Within PBEsol, Si: silicon with 1 As and 2 Ga added, and 1 Si removed, structure 3bc4bc is found to have an energy from the start of 0.07 eV.
Within r²SCAN, GaN: GaN with 1 F, 1 O and 2 H added, and 1 Ga and 1 N removed, in charge state −1, structure 80e9b8 is found to have an energy from the start of -7.21 eV.
Within PBEsol, HfO2: polar orthorhombic HfO2 with 1 C, 1 Ti and 1 H added, and 1 Hf removed, in charge state +1, structure b91ee3 is found to have an energy from the start of 1.00 eV.
SiC: 4H-SiC with 2 N added and 3 C removed, in charge state +2, structure ce7b28 was studied in PBEsol, where its energy from the start equals 0.10 eV.
Within r²SCAN, GaAs: GaAs with 3 As added, in charge state −1, structure a0e6c9 is found to have an energy from the start of -0.09 eV.
MoS2: monolayer MoS2 with 3 Mo removed, structure 97f025 was studied in r²SCAN, where its energy from the start equals -0.67 eV.
Within r²SCAN, SiO2: α-quartz with 1 B, 1 Na and 1 H added, and 1 O removed, in charge state +2, structure 5c766a is found to have an energy from the start of -4.13 eV.
Al2O3: the α-Al2O3(0001) surface with 2 Cl and 2 H added, and 1 O removed, structure a6dda3 was studied in PBEsol, where its energy from the start equals -0.92 eV.